Simulation summary

Al3Co2 in No. 139 (external pressure of 4.5 GPa) was studied in HSE06, where its DOS within ~0.2 eV of EF equals 0.193 states/eV per atom, its spin polarization P close to the Fermi level equals 39.62 % and its maximum site-projected spin moment equals 0.902 μB.

ordered BaMg0.75Zn0.25 in No. 123 ((001)-plane biaxial strain: +2.4%, cell clamped out of plane) was studied in r2SCAN+SOC, where its DOS within ~0.2 eV of EF equals 0.824 states/eV per atom, its energy relative to the unstrained structure equals 5.445 meV atom⁻¹ and its mean in-plane stress (negative in compression) equals 0.849 GPa.

NiHf2Si2 in No. 12 was studied in rMGGAC, where its DOS within ~0.2 eV of EF equals 0.483 states/eV per atom.

TaNbNi in P4/nmm (on the lattice of TaNbPd) was studied in LAK, where its DOS within ~0.2 eV of EF equals 1.000 states/eV per atom.

Within HSEsol, NiCoCaGe2 in No. 119 ((001)-plane biaxial strain: -3%) is found to have a DOS within ~0.2 eV of EF of 0.350 states/eV per atom, a spin polarization P close to the Fermi level of 19.16 % and a maximum site-projected spin moment of 1.475 μB.

Within TASK, Zr2GeP3 in P-4m2 (on the lattice of Zr2GeAs3) is found to have a DOS within ~0.2 eV of EF of 0.313 states/eV per atom.

Within LDA, L1₂-ordered AgPt3 (ε_[111] = +1.5%, uniaxial) is found to have a DOS within ~0.2 eV of EF of 0.954 states/eV per atom and an average band velocity magnitude at EF of 4.126 10⁵ m/s.

Within TASK, Nb4Ti in No. 12 is found to have a DOS within ~0.2 eV of EF of 1.235 states/eV per atom.

Within r2SCAN+SOC, ordered Hf0.5Zr0.5S1.5Te0.5 in No. 156 is found to have a DOS within ~0.2 eV of EF of 0.232 states/eV per atom.

Within PBEsol, NiMn3Y2Si4 in No. 115 is found to have a DOS within ~0.2 eV of EF of 0.583 states/eV per atom, a Hill shear modulus of 81.67 GPa, a Young's modulus E in the Hill approximation of 206.7 GPa, a second-order elastic constant C11 of 222.1 GPa, a second-order elastic constant C12 of 107.2 GPa and a second-order elastic constant C13 of 112.0 GPa.

ordered LaNiSn0.5Si0.5N in No. 99 was studied in WC, where its DOS within ~0.2 eV of EF equals 0.469 states/eV per atom.

NiAu2InBi in P3m1 was studied in r2SCAN+rVV10, where its DOS within ~0.2 eV of EF equals 0.496 states/eV per atom.

Within rev-vdW-DF2, TiV2Se4Te2 in No. 187 is found to have a DOS within ~0.2 eV of EF of 0.715 states/eV per atom, a spin polarization P close to the Fermi level of -34.53 % and a maximum site-projected spin moment of 0.846 μB.

MnTi3S6 in No. 148 was studied in HSE06, where its DOS within ~0.2 eV of EF equals 0.205 states/eV per atom, its spin polarization P close to the Fermi level equals -65.71 % and its maximum site-projected spin moment equals 4.016 μB.

Within HSE06, TlTi2N in No. 160 is found to have a DOS within ~0.2 eV of EF of 0.365 states/eV per atom and an average band velocity magnitude at EF of 4.754 10⁵ m/s.

VHf3C3N in No. 8 (constrained to the Ti3VC3N lattice) was studied in SOGGA, where its DOS within ~0.2 eV of EF equals 0.214 states/eV per atom.